## (131)-oriented orthorhombic VLa3O6 surface (Cmc21)
r2SCAN+U results
surface energy σ: 0.94 J/m2

## (110)-oriented tetragonal Ga7AuCa2 surface (P4mm)
r²SCAN results
surface energy σ: 0.86 J/m2

## (112)-oriented tetragonal HgCuAgGeTe4 surface (I-4)
r²SCAN results
surface energy σ: 0.34 J/m2

## (100)-oriented monoclinic MoGdO4F surface (P21/c)
r²SCAN results
surface energy σ: 0.55 J/m2

## (212)-oriented tetragonal Ga3Rh surface (P42/mnm)
r²SCAN results
surface energy σ: 1.01 J/m2

## (211)-oriented inverse trirutile WCr2O6 surface (P42/mnm)
r²SCAN results
surface energy σ: 1.49 J/m2

## (110)-oriented tetragonal AlAgTe2 surface (I-42d)
r²SCAN results
surface energy σ: 0.32 J/m2

## (111)-oriented tetragonal Pr3La surface (I4/mmm)
r²SCAN results
surface energy σ: 0.87 J/m2

## (001)-oriented orthorhombic SnLaH surface (Cmcm)
r²SCAN results
surface energy σ: 0.76 J/m2

## (120)-oriented LT-Mo2ZrO8 surface
r²SCAN results
surface energy σ: 0.59 J/m2

## (001)-oriented tetragonal Ag4CuLi3 surface (I4/mmm)
r²SCAN results
surface energy σ: 0.82 J/m2

## (111)-oriented tetragonal RhMn2Ti3 surface (P4/mmm)
r²SCAN results
surface energy σ: 2.30 J/m2

## (20-21)-oriented trigonal In4Rb2O7 surface (P-31m)
r²SCAN results
surface energy σ: 0.91 J/m2

## (20-21)-oriented hexagonal GaTa4C3 surface (P63/mmc)
r²SCAN results
surface energy σ: 2.51 J/m2

## Sc3AgN (I4/mcm), (100) surface
r²SCAN results
surface energy σ: 1.68 J/m2

## (001)-oriented tetragonal MgBa2Ge2O7 surface (P-421m)
r²SCAN results
surface energy σ: 0.91 J/m2

## (111)-oriented tetragonal Pt5YSi surface (P4/mmm)
r²SCAN results
surface energy σ: 1.87 J/m2

## LiTb2Pd5 (I4/mmm), (100) surface
r²SCAN results
surface energy σ: 1.45 J/m2

## (001)-oriented orthorhombic TiRb2O3 surface (Cmce)
r2SCAN+rVV10 results
surface energy σ: 0.41 J/m2

## Cd4Te3O11(TeO3) (P-1), (2-10) surface
r²SCAN results
surface energy σ: 0.81 J/m2

## Bi12MnIn3O28 (P1), (11-1) surface
r²SCAN results
surface energy σ: 0.63 J/m2

## (312)-oriented tetragonal Hf2Si surface (I4/mcm)
GGA-PBEsol results
surface energy σ: 2.41 J/m2

## (001)-oriented ludwigite-type Ni2GaO5B surface
r2SCAN+U results
surface energy σ: 1.23 J/m2

## (001)-oriented orthorhombic CrNb36Si23 surface (Pmm2)
r²SCAN results
surface energy σ: 2.39 J/m2